Relaxed structures from a DFT study of monolayer H-MoTe2 on a polar monolayer of CuGaP2Se6; √3×√3 on 1×1 cells, rotated by 30°, the polar layer strained to fit

They can include metastable forms, forms that only their symmetry keeps from distorting, and reference structures, such as a clean host or a free molecule. Many lattices were held, and may come from another functional.

A free-standing sheet (1 Cu, 1 Ga, 2 P and 6 Se atoms), relaxed in r2SCAN+rVV10:
10
Lattice="5.3043 -3.0624 0 5.3043 3.0624 0 0 0 18" pbc="T T F"
Se 5.33 -0.951 7.423
Se 8.767 -1.034 7.423
Se 7.12 1.985 7.423
P 0 0 7.986
Cu 3.536 0 9.097
Ga 7.072 0 9.096
P 0 0 10.206
Se 7.12 -1.984 10.768
Se 5.33 0.951 10.768
Se 8.767 1.033 10.768

A free-standing sheet (1 Cu, 1 Ga, 2 P and 6 Se atoms), relaxed in rev-vdW-DF2:
10
Lattice="5.2843 -3.0509 0 5.2843 3.0509 0 0 0 18" pbc="T T F"
Se 8.714 -1.052 7.395
Se 5.301 -0.919 7.395
Se 7.123 1.971 7.395
P 0 0 7.975
Cu 3.523 0 9.098
Ga 7.046 0 9.095
P 0 0 10.216
Se 7.122 -1.97 10.796
Se 5.301 0.919 10.796
Se 8.714 1.051 10.796

A free-standing sheet (1 Cu, 1 Ga, 3 Mo, 2 P, 6 Se and 6 Te atoms), loosely relaxed in rev-vdW-DF2:
19
Lattice="5.2843 -3.0509 0 5.2843 3.0509 0 0 0 25" pbc="T T F"
Se 5.194 -1.055 7.015
Se 1.774 -0.92 7.015
Se 3.601 1.975 7.015
P 7.046 0 7.598
Cu 0 0 8.722
Ga 3.523 0 8.709
P 7.046 0 9.845
Se 3.6 -1.965 10.424
Se 1.783 0.915 10.424
Se 5.186 1.049 10.424
Te 7.044 -2.034 14.352
Te 5.285 1.018 14.352
Te 8.808 1.016 14.352
Mo 0 0 16.171
Mo 3.523 0 16.168
Mo 7.046 0 16.169
Te 3.522 -2.033 17.984
Te 1.762 1.017 17.984
Te 5.284 1.016 17.984

A free-standing sheet (1 Cu, 1 Ga, 3 Mo, 2 P, 6 Se and 6 Te atoms), loosely relaxed in rev-vdW-DF2:
19
Lattice="5.2843 -3.0509 0 5.2843 3.0509 0 0 0 25" pbc="T T F"
Se 5.195 -1.055 7.265
Se 1.773 -0.921 7.265
Se 3.6 1.976 7.265
P 7.046 0 7.849
Cu 0 0 8.976
Ga 3.523 0 8.959
P 7.046 0 10.098
Se 3.601 -1.963 10.676
Se 1.784 0.914 10.676
Se 5.184 1.049 10.676
Te 0 0 14.102
Te 3.523 0 14.105
Te 7.046 0 14.102
Mo 5.285 -1.017 15.918
Mo 8.807 -1.016 15.918
Mo 7.045 2.033 15.918
Te 0 0 17.735
Te 3.523 0 17.734
Te 7.046 0 17.735

A free-standing sheet (1 Cu, 1 Ga, 3 Mo, 2 P, 6 Se and 6 Te atoms), loosely relaxed in rev-vdW-DF2:
19
Lattice="5.2843 -3.0509 0 5.2843 3.0509 0 0 0 25" pbc="T T F"
Se 5.195 -1.054 7.289
Se 1.774 -0.921 7.289
Se 3.6 1.975 7.289
P 7.046 0 7.872
Cu 0 0 8.993
Ga 3.523 0 8.986
P 7.046 0 10.119
Se 3.605 -1.969 10.7
Se 1.776 0.913 10.7
Se 5.187 1.056 10.7
Te 5.286 -1.02 14.076
Te 8.809 -1.014 14.076
Te 7.042 2.034 14.076
Mo 0 0 15.895
Mo 3.523 0 15.889
Mo 7.046 0 15.891
Te 1.763 -1.017 17.708
Te 5.284 -1.016 17.708
Te 3.522 2.033 17.708

A free-standing sheet (1 Cu, 1 Ga, 3 Mo, 2 P, 6 Se and 6 Te atoms), loosely relaxed in rev-vdW-DF2:
19
Lattice="5.2843 -3.0509 0 5.2843 3.0509 0 0 0 25" pbc="T T F"
Se 5.192 -1.053 7.3
Se 1.777 -0.919 7.3
Se 3.6 1.972 7.3
P 7.046 0 7.881
Cu 0 0 9.005
Ga 3.523 0 9
P 7.046 0 10.124
Se 3.601 -1.969 10.706
Se 1.779 0.917 10.706
Se 5.189 1.052 10.706
Te 0 0 14.066
Te 3.523 0 14.067
Te 7.046 0 14.067
Mo 3.523 -2.034 15.884
Mo 1.761 1.017 15.884
Mo 5.284 1.017 15.884
Te 0 0 17.699
Te 3.523 0 17.699
Te 7.046 0 17.698

A free-standing sheet (1 Cu, 1 Ga, 3 Mo, 2 P, 6 Se and 6 Te atoms), loosely relaxed in rev-vdW-DF2:
19
Lattice="5.2843 -3.0509 0 5.2843 3.0509 0 0 0 25" pbc="T T F"
Se 5.194 -1.055 7.012
Se 1.774 -0.92 7.012
Se 3.601 1.975 7.012
P 7.046 0 7.595
Cu 0 0 8.72
Ga 3.523 0 8.706
P 7.046 0 9.843
Se 3.6 -1.964 10.421
Se 1.784 0.915 10.421
Se 5.185 1.048 10.421
Te 7.045 -2.033 14.355
Te 5.285 1.018 14.355
Te 8.807 1.016 14.355
Mo 1.762 -1.017 16.172
Mo 5.284 -1.017 16.172
Mo 3.523 2.034 16.172
Te 3.523 -2.034 17.987
Te 1.761 1.017 17.987
Te 5.284 1.017 17.987

A free-standing sheet (1 Cu, 1 Ga, 3 Mo, 2 P, 6 Se and 6 Te atoms), relaxed in r2SCAN+rVV10:
19
Lattice="5.3043 -3.0624 0 5.3043 3.0624 0 0 0 25" pbc="T T F"
Se 1.792 -0.953 7.306
Se 5.234 -1.034 7.306
Se 3.583 1.987 7.306
P 7.072 0 7.872
Cu 0 0 8.978
Ga 3.536 0 8.974
P 7.072 0 10.096
Se 3.59 -1.985 10.654
Se 1.79 0.946 10.654
Se 5.229 1.039 10.654
Te 5.305 -1.022 14.101
Te 8.841 -1.019 14.101
Te 7.071 2.042 14.101
Mo 3.536 -2.041 15.901
Mo 1.768 1.021 15.901
Mo 5.304 1.021 15.901
Te 1.768 -1.021 17.698
Te 5.304 -1.021 17.698
Te 3.536 2.042 17.698

A free-standing sheet (1 Cu, 1 Ga, 3 Mo, 2 P, 6 Se and 6 Te atoms), loosely relaxed in rev-vdW-DF2:
19
Lattice="5.2843 -3.0509 0 5.2843 3.0509 0 0 0 25" pbc="T T F"
Se 6.956 -1.998 7.289
Se 8.821 0.921 7.289
Se 5.361 1.077 7.289
P 3.523 0 7.873
Ga 0 0 8.987
Cu 7.046 0 8.989
P 3.523 0 10.119
Se 5.367 -1.081 10.7
Se 8.821 -0.913 10.7
Se 6.949 1.994 10.7
Te 7.047 -2.031 14.076
Te 5.286 1.014 14.076
Te 8.803 1.017 14.076
Mo 0 0 15.889
Mo 3.523 0 15.891
Mo 7.046 0 15.895
Te 3.524 -2.034 17.708
Te 1.761 1.016 17.708
Te 5.283 1.018 17.708

A free-standing sheet (1 Cu, 1 Ga, 3 Mo, 2 P, 6 Se and 6 Te atoms), loosely relaxed in rev-vdW-DF2:
19
Lattice="5.2843 -3.0509 0 5.2843 3.0509 0 0 0 25" pbc="T T F"
Se 6.956 -1.997 7.012
Se 8.82 0.92 7.012
Se 5.362 1.076 7.012
P 3.523 0 7.596
Ga 0 0 8.707
Cu 7.046 0 8.716
P 3.523 0 9.843
Se 5.361 -1.087 10.422
Se 8.829 -0.915 10.422
Se 6.947 2.002 10.422
Te 1.763 -1.018 14.355
Te 5.284 -1.016 14.355
Te 3.522 2.033 14.355
Mo 3.523 -2.034 16.172
Mo 1.761 1.017 16.172
Mo 5.284 1.017 16.172
Te 1.762 -1.017 17.987
Te 5.284 -1.017 17.987
Te 3.523 2.034 17.987

A free-standing sheet (1 Cu, 1 Ga, 3 Mo, 2 P, 6 Se and 6 Te atoms), loosely relaxed in rev-vdW-DF2:
19
Lattice="5.2843 -3.0509 0 5.2843 3.0509 0 0 0 25" pbc="T T F"
Se 6.953 -1.999 7.3
Se 8.823 0.919 7.3
Se 5.361 1.08 7.3
P 3.523 0 7.881
Ga 0 0 9
Cu 7.046 0 9.001
P 3.523 0 10.124
Se 5.363 -1.081 10.706
Se 8.824 -0.917 10.706
Se 6.951 1.998 10.706
Te 0 0 14.067
Te 3.523 0 14.067
Te 7.046 0 14.066
Mo 1.761 -1.017 15.884
Mo 5.284 -1.017 15.884
Mo 3.523 2.034 15.884
Te 0 0 17.699
Te 3.523 0 17.698
Te 7.046 0 17.699

A free-standing sheet (1 Cu, 1 Ga, 3 Mo, 2 P, 6 Se and 6 Te atoms), loosely relaxed in rev-vdW-DF2:
19
Lattice="5.2843 -3.0509 0 5.2843 3.0509 0 0 0 25" pbc="T T F"
Se 6.956 -1.997 7.015
Se 8.82 0.92 7.015
Se 5.362 1.076 7.015
P 3.523 0 7.598
Ga 0 0 8.71
Cu 7.046 0 8.718
P 3.523 0 9.845
Se 5.362 -1.086 10.424
Se 8.828 -0.916 10.424
Se 6.947 2.001 10.424
Te 5.285 -1.016 14.352
Te 8.806 -1.017 14.352
Te 7.046 2.033 14.352
Mo 0 0 16.168
Mo 3.523 0 16.169
Mo 7.046 0 16.171
Te 1.761 -1.016 17.984
Te 5.284 -1.018 17.984
Te 3.524 2.034 17.984

A free-standing sheet (1 Cu, 1 Ga, 3 Mo, 2 P, 6 Se and 6 Te atoms), loosely relaxed in rev-vdW-DF2:
19
Lattice="5.2843 -3.0509 0 5.2843 3.0509 0 0 0 25" pbc="T T F"
Se 6.956 -1.996 7.265
Se 8.819 0.921 7.265
Se 5.361 1.076 7.265
P 3.523 0 7.85
Ga 0 0 8.96
Cu 7.046 0 8.972
P 3.523 0 10.098
Se 5.363 -1.087 10.676
Se 8.829 -0.914 10.676
Se 6.946 2.001 10.676
Te 0 0 14.105
Te 3.523 0 14.102
Te 7.046 0 14.102
Mo 3.522 -2.033 15.918
Mo 1.762 1.017 15.918
Mo 5.284 1.016 15.918
Te 0 0 17.734
Te 3.523 0 17.735
Te 7.046 0 17.735

A free-standing sheet (1 Cu, 1 Ga, 3 Mo, 2 P, 6 Se and 6 Te atoms), relaxed in r2SCAN+rVV10:
19
Lattice="5.3043 -3.0624 0 5.3043 3.0624 0 0 0 25" pbc="T T F"
Se 7.002 -2.028 7.306
Se 8.864 0.953 7.306
Se 5.351 1.075 7.306
P 3.536 0 7.872
Ga 0 0 8.974
Cu 7.072 0 8.976
P 3.536 0 10.096
Se 5.358 -1.077 10.654
Se 8.862 -0.946 10.654
Se 6.997 2.023 10.654
Te 7.073 -2.04 14.101
Te 5.305 1.019 14.101
Te 8.839 1.021 14.101
Mo 1.768 -1.021 15.901
Mo 5.304 -1.021 15.901
Mo 3.536 2.042 15.901
Te 3.536 -2.042 17.698
Te 1.768 1.021 17.698
Te 5.305 1.021 17.698

A free-standing sheet (1 Cu, 1 Ga, 3 Mo, 2 P, 6 Se and 6 Te atoms), relaxed in rev-vdW-DF2:
19
Lattice="5.2843 -3.0509 0 5.2843 3.0509 0 0 0 25" pbc="T T F"
Se 5.195 -1.053 7.314
Se 1.775 -0.921 7.314
Se 3.599 1.974 7.314
P 7.046 0 7.898
Cu 0 0 9.015
Ga 3.523 0 9.011
P 7.046 0 10.144
Se 3.606 -1.971 10.722
Se 1.774 0.913 10.722
Se 5.188 1.058 10.722
Te 5.286 -1.019 14.048
Te 8.808 -1.015 14.048
Te 7.044 2.034 14.048
Mo 3.523 -2.034 15.867
Mo 1.762 1.017 15.867
Mo 5.284 1.017 15.867
Te 1.761 -1.017 17.682
Te 5.284 -1.017 17.682
Te 3.523 2.034 17.682

A free-standing sheet (1 Cu, 1 Ga, 3 Mo, 2 P, 6 Se and 6 Te atoms), relaxed in rev-vdW-DF2:
19
Lattice="5.2843 -3.0509 0 5.2843 3.0509 0 0 0 25" pbc="T T F"
Se 6.956 -1.998 7.313
Se 8.821 0.921 7.313
Se 5.36 1.077 7.313
P 3.523 0 7.898
Ga 0 0 9.011
Cu 7.046 0 9.011
P 3.523 0 10.144
Se 5.368 -1.079 10.722
Se 8.819 -0.913 10.722
Se 6.95 1.992 10.722
Te 7.047 -2.032 14.048
Te 5.285 1.015 14.048
Te 8.805 1.017 14.048
Mo 1.761 -1.017 15.867
Mo 5.284 -1.017 15.867
Mo 3.523 2.034 15.867
Te 3.523 -2.034 17.682
Te 1.761 1.017 17.682
Te 5.285 1.017 17.682

A free-standing sheet (1 Cu, 1 Ga, 2 P and 6 Se atoms), relaxed in optB86b-vdW:
10
Lattice="5.2776 -3.047 0 5.2776 3.047 0 0 0 18" pbc="T T F"
Se 8.701 -1.051 7.392
Se 5.295 -0.915 7.392
Se 7.115 1.966 7.392
P 0 0 7.972
Cu 3.518 0 9.09
Ga 7.037 0 9.093
P 0 0 10.212
Se 7.115 -1.966 10.792
Se 5.295 0.915 10.792
Se 8.7 1.051 10.792

A free-standing sheet (1 Cu, 1 Ga, 3 Mo, 2 P, 6 Se and 6 Te atoms), relaxed in optB86b-vdW:
19
Lattice="5.2776 -3.047 0 5.2776 3.047 0 0 0 25" pbc="T T F"
Se 5.186 -1.052 7.311
Se 1.774 -0.918 7.311
Se 3.596 1.97 7.311
P 7.037 0 7.896
Cu 0 0 9.008
Ga 3.518 0 9.009
P 7.037 0 10.141
Se 3.604 -1.968 10.719
Se 1.772 0.91 10.719
Se 5.18 1.058 10.719
Te 5.279 -1.017 14.049
Te 8.797 -1.014 14.049
Te 7.035 2.031 14.049
Mo 3.518 -2.031 15.868
Mo 1.759 1.016 15.868
Mo 5.277 1.016 15.868
Te 1.759 -1.016 17.684
Te 5.278 -1.016 17.684
Te 3.519 2.032 17.684

A free-standing sheet (1 Cu, 1 Ga, 3 Mo, 2 P, 6 Se and 6 Te atoms), relaxed in optB86b-vdW:
19
Lattice="5.2776 -3.047 0 5.2776 3.047 0 0 0 25" pbc="T T F"
Se 6.945 -1.994 7.311
Se 8.81 0.918 7.311
Se 5.355 1.077 7.311
P 3.518 0 7.896
Ga 0 0 9.008
Cu 7.037 0 9.012
P 3.518 0 10.141
Se 5.363 -1.08 10.719
Se 8.809 -0.91 10.719
Se 6.939 1.99 10.719
Te 7.038 -2.03 14.049
Te 5.278 1.014 14.049
Te 8.794 1.016 14.049
Mo 1.759 -1.016 15.868
Mo 5.278 -1.016 15.868
Mo 3.519 2.031 15.868
Te 3.518 -2.031 17.684
Te 1.759 1.016 17.684
Te 5.278 1.015 17.684
